Computed values

Task: estimate the Meep, on r²SCAN+rVV10 with the gap of HSE06 result for chalcopyrite AgAlSe2 (space group I-42d).
Answer: extinction ratio of the wire-grid polariser at a wavelength of 193 nm 33.5 dB and TM transmittance of the wire-grid polarizer at 193 nm 25 %

Task: estimate the an index that was given by hand result for PbHfO3 (space group R3c) (gap: HSE06, wavelength: 193, period: 100, width: 30, height: 150) (remark: with an index that was given by hand).
Answer: extinction ratio of the wire-grid polariser at a wavelength of 193 nm 45.3 dB, TM transmittance of the wire-grid polarizer at 193 nm 27 %, refractive index n of the film at 193 nm 2.24 and k_film(193 nm) 1.23

Task: estimate the Meep, on r²SCAN with the gap of HSE06 result for Al₃Ti₄Ta₂NbO₂₀ (space group Pnc2, orthorhombic).
Answer: extinction ratio of the wire-grid polariser at a wavelength of 193 nm 39.1 dB and TM transmittance of the wire-grid polarizer at 193 nm 26 %

Q: What does Meep, on r²SCAN with the gap of HSE06 give for GaGeNbO6 (space group I-4) (gap: HSE06, wavelength: 193, period: 100, width: 30, height: 150)?
A: The extinction ratio of the wire-grid polariser at a wavelength of 193 nm is 45.5 dB and the TM transmittance of the wire-grid polarizer at 193 nm is 28 %.

Q: What does Meep, on r²SCAN+rVV10 with the gap of HSE06 give for Hg₃As₄O₈ (space group P2₁/c, monoclinic)?
A: The extinction ratio of the wire-grid polariser at a wavelength of 193 nm is 38.8 dB and the TM transmittance of the wire-grid polarizer at 193 nm is 29 %.

Task: estimate the Meep, on r²SCAN+rVV10 with the gap of HSE06 result for ThOTe (space group P4/nmm).
Answer: extinction ratio of the wire-grid polariser at a wavelength of 193 nm 29.0 dB and TM transmittance of the wire-grid polarizer at 193 nm 27 %

Task: estimate the Meep, on r²SCAN+U with the gap of HSE06 result for Nd₂WO₆ (space group P2/c, monoclinic).
Answer: extinction ratio of the wire-grid polariser at a wavelength of 193 nm 34.7 dB and TM transmittance of the wire-grid polarizer at 193 nm 29 %

Q: What does Meep, on r²SCAN with the gap of HSE06 give for AgNbO₃ (space group R3c, rhombohedral)?
A: The extinction ratio of the wire-grid polariser at a wavelength of 193 nm is 39.8 dB and the TM transmittance of the wire-grid polarizer at 193 nm is 26 %.

Q: What does Meep, on r²SCAN with the gap of HSE06 give for SrBi₂O₄ (space group C2/m, monoclinic)?
A: The extinction ratio of the wire-grid polariser at a wavelength of 193 nm is 29.9 dB and the TM transmittance of the wire-grid polarizer at 193 nm is 31 %.

Q: What does Meep, on r²SCAN with the gap of HSE06 give for zircon (ZrSiO₄)?
A: The extinction ratio of the wire-grid polariser at a wavelength of 193 nm is 0.5 dB and the TM transmittance of the wire-grid polarizer at 193 nm is 95 %.

Q: What does Meep, on PBEsol give for Hf₃CN (space group R3m, rhombohedral) (gap: HSE06, wavelength: 193, period: 100, width: 30, height: 150)?
A: The extinction ratio of the wire-grid polariser at a wavelength of 193 nm is 27.7 dB and the TM transmittance of the wire-grid polarizer at 193 nm is 28 %.

Task: estimate the Meep, on r²SCAN with the gap of HSE06 result for NaAgGeS₃ (space group Cc, monoclinic).
Answer: extinction ratio of the wire-grid polariser at a wavelength of 193 nm 43.7 dB and TM transmittance of the wire-grid polarizer at 193 nm 27 %

Task: estimate the Meep, on r²SCAN with the gap of HSE06 result for KAgTa₂O₆ (space group R32, rhombohedral).
Answer: extinction ratio of the wire-grid polariser at a wavelength of 193 nm 37.7 dB and TM transmittance of the wire-grid polarizer at 193 nm 24 %

Task: estimate the an index that was given by hand result for γ-CuI (space group F-43m) (gap: HSE06, wavelength: 193, period: 100, width: 30, height: 150) (remark: with an index that was given by hand).
Answer: extinction ratio of the wire-grid polariser at a wavelength of 193 nm 37.2 dB, TM transmittance of the wire-grid polarizer at 193 nm 23 %, refractive index n of the film at 193 nm 2.58 and k_film(193 nm) 1.17

Q: What does Meep, on r²SCAN give for InN (space group P63mc)?
A: The extinction ratio of the wire-grid polariser at a wavelength of 193 nm is 35.9 dB and the TM transmittance of the wire-grid polarizer at 193 nm is 29 %.

Task: estimate the Meep, on r²SCAN result for La₇Mg₂N₈ (space group P6₃/mmc, hexagonal).
Answer: extinction ratio of the wire-grid polariser at a wavelength of 193 nm 38.2 dB and TM transmittance of the wire-grid polarizer at 193 nm 26 %